Within DFT-r2SCAN, sigma-phase AlNb2 is found to have a ΔEf of -0.35 eV atom⁻¹.
the uranium hafnium nitride UHf3N4 [#166] was studied in DFT-r2SCAN, where its ΔEf equals -1.84 eV atom⁻¹.
Within Boltzmann equation in r²SCAN+D4, SiSe [#36] is found to have a fraction of the phonon thermal conductivity carried by interband tunneling at 300 K (r2SCAN BTE) of 0.66 %, an average lattice thermal conductivity at 300 K (r2SCAN+rVV10) of 10.1 W/m·K, a mean phonon Γ/ω at 300 K (r2SCAN BTE) of 1.46 %, a lattice contribution to the thermal conductivity along the least conducting axis at 300 K, calculated by solving the BTE with the r²SCAN functional of 1.16 W/m·K and a lattice thermal conductivity anisotropy ratio κ_max/κ_min at 300 K (BTE, r2SCAN) of 13.12.
Within DFT-r2SCAN, TaFeCaSrO6 [#4] (remark: with a line 84% as strong at 181 cm⁻¹) is found to have a frequency ω of the phonon with the highest infrared intensity of 200 1/cm.
Within DFT-r2SCAN, the (512) surface of Al5As3Se3 [#8] (remark: may be polar) is found to have an E_surf of 0.73 J m-2.
Within Boltzmann equation in r²SCAN+rVV10, In2CuAsTe2 [#119] is found to have a fraction of the phonon thermal conductivity carried by interband tunneling at 300 K (r2SCAN BTE) of 1.00 %, a lattice thermal conductivity anisotropy ratio κ_max/κ_min at 300 K (BTE, r2SCAN) of 1.50, a lattice contribution to the thermal conductivity along the least conducting axis at 300 K, calculated by solving the BTE with the r²SCAN functional of 6.48 W/m·K, a mean phonon Γ/ω at 300 K (r2SCAN BTE) of 1.40 % and an average lattice thermal conductivity at 300 K (r2SCAN+rVV10) of 8.7 W/m·K.
Within DFT-r2SCAN, the zinc tin selenide Zn2SnSe4 [#121] is found to have a maximum thickness-mode coupling k_t² for longitudinal bulk acoustic waves of 0.172 %, a maximum longitudinal piezoelectric strain coefficient of 1.8 pC/N, a maximum longitudinal piezoelectric stress coefficient of 0.11 C/m2, a largest thin-film transverse piezoelectric coefficient e31,f of 0.12 C/m2, a largest g33 over all crystal orientations of 20.2 mV m/N and a (e31,f²/ε)_max of 0.2 GPa.
AlCdSbSe [#160] was studied in DFT-r2SCAN, where its density ρ equals 4.87 g/cm3, its E_compound − E_competing phases equals -27 meV atom⁻¹ and its cohesion energy equals 2.98 eV atom⁻¹.
Zr4C3N [R-3m] was studied in DFT-r2SCAN, where its ΔEf equals -1.28 eV atom⁻¹.
Sr8Bi4OF2 [I4/mmm] was studied in DFT-r2SCAN, where its density ρ equals 5.86 g/cm3, its E_compound − E_competing phases equals 22 meV atom⁻¹ and its cohesion energy equals 3.87 eV atom⁻¹.
Within Boltzmann equation in r²SCAN, with Zn's mass set to 54.9, ZrCuSiAs-type ZnLaAsO [#129] (temperature: 300, mass of: Zn, mass: 54.9) is found to have a coherence fraction κC/(κP + κC) at 300 K from r2SCAN BTE calculations with one element's mass modified of 2.27 %, a Γ_4ph/Γ_total of heat-carrying phonons at 300 K (r2SCAN, BTE, mass of one element changed) of 7.1 %, a Λ50 at 300 K (phonon BTE, r2SCAN, mass of one element changed) of 21.0 nm, an a-axis lattice thermal conductivity κ_lat at 300 K with mass substitution on one element (r2SCAN, phonon BTE) of 8.28 W/m·K, a phonon thermal conductivity along the b axis at T = 300 K from r²SCAN Boltzmann transport calculations with the mass of one atomic species modified of 8.28 W/m·K and a c-axis lattice thermal conductivity at 300 K from the Boltzmann transport equation in r2SCAN with the atomic mass of one element altered of 3.38 W/m·K.
Within DFT-r2SCAN, the Ba-Ca-Cd compound BaCaCd4 [#191] is found to have a r2SCAN superconducting gap anisotropy on the Fermi surface of 69 %, a clean-limit coherence length (r2SCAN) of 245 nm, an intrinsic London penetration depth calculated with r²SCAN of 69 nm, a λep⟨(ħω)²⟩ of 54 meV² and a logarithmic average phonon frequency ω_log in r2SCAN of 7.0 meV.
The (101) surface of Zr-Ni-Cu compound Zr2Ni2Cu [#71] (no spin) was studied in DFT-r2SCAN, where its E_surf equals 1.99 J m-2.
Within r²SCAN, from the optical spectrum, Lu3Pd4 [R-3] (wavelength: 633, thickness: 10) is found to have a plasma frequency of the conduction electrons of 3.37 eV.
the vanadium indium carbide V2InC [#194] was studied in G₀W₀@r²SCAN, where its excited-electron lifetime at 2 eV from one-shot GW equals 2.69 fs, its G0W0 electron inelastic mean free path at 2 eV equals 0.5 nm, its G0W0 electron inelastic mean free path at 5 eV equals 0.5 nm, its G0W0 hole lifetime at 2 eV equals 5.8 fs and its hole λ_inel (2 eV, G₀W₀) equals 1.4 nm.
The (0001) surface of LuMn6Sn6 [P6/mmm] was studied in DFT-r2SCAN, where its E_surf equals 0.82 J m-2.
BaN6 [#11] was studied in DFT-r2SCAN, where its K0 equals 39 GPa. When it is measured, the bulk modulus is 42 GPa.
Ge2Te3 [C2] (temperature: 300) was studied in r²SCAN+rVV10, where its lattice thermal conductivity along the c axis at 300 K (BTE, r2SCAN) equals 0.42 W/m·K.
the gadolinium copper oxide Gd3CuO6 [#2] was studied in r²SCAN+U with independent particles and r²SCAN+U's gap, where absorption reaches 1 per μm (remark: by direct transitions alone, 0.41 eV above the indirect gap), where its photon energy at which the absorption coefficient reaches 1 μm⁻¹ equals 1.31 eV.
Within DFT-r2SCAN, the lanthanum bismuth oxide La3BiO7 [#63] is found to have a magnetic moment of 0.00 Bohr magnetons per atom.
Within DFT-r2SCAN, the (110) surface of ZnK2Si2O6 [#20] is found to have a VBM depth below vacuum of 5.34 eV.
Within r²SCAN+U, the silver nickel manganese oxide Ag2NiMnO4 [#13] is found to have a min. optical phonon freq. (Γ point) of 83 1/cm.
Within DFT-r2SCAN, the hafnium gallium carbide Hf4GaC2 [#194] is found to have a magnetic moment of 0.00 Bohr magnetons per atom.
Within Meep, on r²SCAN, LaScCd [P4/nmm] is found to have an image contrast of the mask's dense lines of 94.3 % and a mask ΔBF between two pitches of 9.3 nm.
Within DFT-r2SCAN, B27 TiSi is found to have a degree of cancellation of the positive thermal expansivity contribution by negative-γ phonon modes at T = 300 K (r2SCAN meta-GGA) of 0.00 % and a fully quasi-harmonic mean linear thermal expansivity at T = 300 K computed with r2SCAN of 8.3 10⁻⁶/K. Measurements on it find a linear thermal expansion coefficient of 8.8 10⁻⁶/K (293 to 643 K).
Within HSEsol, of the electrons alone, at long wavelengths, fergusonite NbLaO4 [#15] is found to have an index of refraction of 2.069 and a birefringence Δn of 0.100. As measured, it has a refractive index of 2.2 (at 589 nm, greatest principal value).
Within HSE06, with r²SCAN's spin-orbit correction, KSbSe2 [#2] is found to have a computed absorber energy bandgap (Eg) in the photodiode of 2.05 eV.
Within DFT-r2SCAN, the gadolinium gallium oxide Gd3GaO6 [#36] is found to have a K0 of 145 GPa.
the sodium indium selenide NaInSe2 [#122] was studied in DFT-r2SCAN, where its computed band gap Eg equals 1.96 eV.
alpha-VSr2O4 [#139] (u: 8.0, double counting: following, bands: r2scan, kelvin: 600) was studied in r²SCAN+DMFT at 600 K with U = 8 eV, where its relative resistivity variation (assumed scattering rate 1/τ → 0.1/τ) equals 45 % and its electronic thermal conductivity κe in the paramagnetic state at 600 K from DMFT equals 3.5 W/m·K.
Within DFT-HSE06, ZnAg2SiTe4 [#82] (carriers: holes) is found to have a smallest principal hole effective mass (HSE06) of 0.30 m0, a maximum effective mass of holes over all directions with the HSE06 hybrid functional of 0.55 m0, an assured m*_DOS,h (HSE06) of 0.41 m0, a HSE06 hole complexity factor of 0.9, an assured p-type complexity factor at the HSE06 level of 0.9 and a minimum vertical separation between the two highest valence bands near the VBM (HSE06) of 0.07 eV.
AgGe3Te4 [#6] was studied in DFT-r2SCAN, where its ΔEf equals -0.03 eV atom⁻¹.